Simulation summary

Task: estimate the r2SCAN result for LaAg4Sn (F-43m).
Answer: formation energy -0.24 eV per atom